| compound | space group | method | DOS near EF (about ±0.2 eV) [states/eV per atom] | mean Fermi velocity ⟨vF⟩ [10⁵ m/s] |
|---|---|---|---|---|
| CuW3 | Immm | LDA | 0.710 | 3.904 |